DFT results

Compound, Case, Functional, Remark, "Fermi contact coupling of 29Si at the atom carrying the most spin, charge state 0 [MHz]"
interstitial H near the Si(110)/SiO₂ interface, "0.3 Å into Si, measured from interface 1, 1 Si bonds (q = +1), 1 Si bonds (q = -1)", HSE06 hybrid DFT, one site in one model; its rebonding leaves an atom further out short of a bond; this method missed its lab check, -341.7